Calculated properties

Nb6CP2 in #12, neutral V_Nb center (15-fold site), 27-atom supercell, elemental reference states by DFT-HSE06 (remark: doubtful: it includes the strain energy of another functional's geometry) => defect formation enthalpy ΔH_f 3.32 eV
Sr2Pt3AuGe4 in #115, neutral V_Ge center (site 2 of 3), 30-atom supercell, elemental reference states by PET-OMAD-S (machine-learned potential) => defect formation enthalpy ΔH_f 1.56 eV
ordered Hf3.5Ti0.5C3N in #8, neutral C_N center (site 2 of 2), 32-atom supercell, elemental reference states by DFT-r2SCAN => defect formation enthalpy ΔH_f 1.77 eV
Zr3NbAl2C2 in #156, neutral Zr_Nb center, 32-atom supercell, elemental reference states by DFT-r2SCAN => defect formation enthalpy ΔH_f -0.42 eV
Ba2GeBi5 in I4mm, neutral Bi vacancy (12-fold site), 32-atom cell, from the pure elements by MACE-MPA-0 (machine-learned potential) => defect formation enthalpy ΔH_f 0.33 eV
Au3In in #221, neutral V_Au center, Au-rich case, periodic cell with 32 atoms by DFT-r2SCAN (remark: doubtful) => defect formation enthalpy ΔH_f -0.01 eV
ZrTiSi2Se2 in P4mm, neutral Si-on-Se antisite (4-fold site), 24-atom cell, from the pure elements by BEEF-vdW => defect formation enthalpy ΔH_f 1.94 eV
ordered Y3GeSe1.5S0.5 in #2, neutral V_Y center (next to 3 Ge and 3 Se), 36-atom supercell, elemental reference states by r²SCAN-L (remark: doubtful: it includes the strain energy of another functional's geometry) => defect formation enthalpy ΔH_f 3.40 eV